Calculated properties

According to DFT (LDA), trigonal TaMoSi2C4 (P3m1, no. 156) (remark: doubtful: it includes the strain energy of another functional's geometry) has a formation energy of 0.2 eV per atom.

According to DFT-PBEsol, CoPd5 (R32) (-3% biaxial strain in the (0001) plane, other dimensions held) has a density of states within about 0.2 eV of the Fermi level of 1.207 states/eV per atom, a spin polarisation near the Fermi level of -60.80 %, a largest spin moment on one atom of 2.203 μB, an energy relative to the unstrained cell of 42.15 meV/atom and a mean in-plane stress, positive in tension of -17.55 GPa.

At the rSCAN level, rhombohedral Ba2PBr (R-3m, no. 166) shows a formation energy of -1.9 eV per atom.

In experiments on Se (P3121), a = 4.366, c = 4.954 Å (γ, A8, 298 K). At the HSE06+D3 level, trigonal Se (remark: doubtful: two programs disagree under rev-vdW-DF2) shows a lattice constant a of 4.572 Å.

According to AM05, tetragonal Sc4RhAg3 (P4/mmm, no. 123) has a density of states within about 0.2 eV of the Fermi level of 0.881 states/eV per atom.

According to DFT-HSE06, trigonal NaFeAlH6 (P312, no. 149) (biaxially strained by -0.75% in the (0001) plane) has a lattice constant a of 4.253 Å, a lattice constant c of 5.096 Å, a density of 2.327 g/cm³, a mean distance to the nearest neighbour of 1.678 Å, a shortest distance from Fe to its first shell of neighbours of 1.589 Å and a longest distance from Fe to its first shell of neighbours of 1.589 Å.

At the DFT-PBEsol level, trigonal Be2PbS3 (P-3m1, no. 164) shows a volume of 16 Å³ per atom.

At the vdW-DF-C09 level, tetragonal Co4AgRu5 (P4/mmm, no. 123) (remark: doubtful) shows a magnetic moment of 0.3 μB per atom.

According to DFT (LDA), monoclinic C3H9ClSn (P2_1/m, no. 11) (under an applied pressure of 2 GPa) has an electron effective mass of 1.32 electron masses.

At the DFT-r2SCAN level, tetragonal Ba2Y2Ge2O (I4/mmm, no. 139) shows a lattice constant a of 4.700 Å, a lattice constant c of 17.47 Å, a density of 5.282 g/cm³ and a mean distance to the nearest neighbour of 2.763 Å.

According to DFT (LDA), monoclinic BaVI4 (P2/m, no. 10) (120° spiral magnetic order) has a largest spin moment on one atom of 2.737 μB and an energy relative to the parallel start of -2.590 meV per V atom.

As measured, CoCl2 (R-3m) has a bulk modulus of 22.9 GPa. According to optB88-vdW, trigonal CoCl2 (P-3m1, no. 164) has a bulk modulus of 28 GPa.